Simulation summary

* MgI2 (space group R-3m, no. 166), +1.5% biaxial strain in the (0001) plane: PBEsol+D3(BJ) lowest optical-branch frequency at the BZ center (negative for an imaginary mode) 70.55 cm^-1
* wurtzite InAs, -1% biaxial strain in the (0001) plane: DFT-PBE lowest optical-branch frequency at the BZ center (negative for an imaginary mode) 36.84 cm^-1
* Ti3MoSi4 (space group Pmmm, no. 47): DFT (LDA) lowest optical-branch frequency at the BZ center (negative for an imaginary mode) 49.81 cm^-1
* AuCu2Sn (space group Amm2, no. 38): PET-OMat-S (machine-learned potential) lowest optical-branch frequency at the BZ center (negative for an imaginary mode) 24.68 cm^-1